First-principles data

- L12 LaPd3 (Pm-3m): r2SCAN phonon-limited resistivity along the most conductive direction at room temperature 7.88 μΩ·cm
- La4Te3 (I-43d): r²SCAN+rVV10 bandwidth of hyperbolic dispersion 0.00 eV, chroma C* 40, L* 73, a* (+ red, − green) 16, CIE 1976 colour parameter b* 37, minimum principal-axis plasma energy ħω_p,min 1.18 eV
- Ag2MnSiSe4 (Pc): r2SCAN mass density 5.13 g/cm³, E_compound − E_competing phases 4 meV per atom, cohesive energy of the solid 3.46 eV per atom
- Gd7Ir2Se2 (Imm2): r2SCAN magnetic moment 0.0 μ_B/atom
- Y2Rh3Sn5 (Cmc21): r2SCAN mass density 8.53 g/cm³, E_compound − E_competing phases -18 meV per atom, cohesive energy of the solid 4.84 eV per atom, total DOS at the Fermi energy 0.40 per eV per atom
- RuAsP (P2/m): r²SCAN+rVV10 magnetic moment 0.0 μ_B/atom
- SrCeO3 (strontium cerate) (Pnma): HSEsol average volume per atom 15 Å3/atom
- PdS2Cl6 (P-1): BSE on r²SCAN Cl K-edge linear dichroism 1.12 Mb, BSE depth of the lowest-energy Cl K-edge XAS peak below the CBM 2.5 eV